Crystal; System; Theory; Remark; Initial-state In 1s core-level binding energy shift relative to the In average in the defect-free film [eV]; Initial-state chemical shift of the In 1s XPS binding energy from the same atom's defect-free value [eV]
amorphous InGaZnO₄ cooled from the melt at 3 K/ps; "In atom (bonded to 5 O and 1 H; to 5 O without the defect; 1.86 Å from the defect) at interstitial H (charge -1; as H on metal; nearest metals Zn at 1.8 Å, In at 1.9 Å, Zn at 2.5 Å, In at 3.4 Å and Zn at 3.5 Å)"; r²SCAN; "not checked against measurements; a learned potential made the glass; usually not the lowest form at this charge; includes a lasting rearrangement of the glass; without the cell's charged background, about 0.2 eV higher per unit of positive charge; with the core hole its sign may differ"; 0.49; 0.44